Y4GeAsSe2 (P2/m); PET-OMat-S (machine-learned potential); bulk modulus: 70 GPa
MgBeSi2P4 (I-4); r2SCAN meta-GGA; bulk modulus: 89 GPa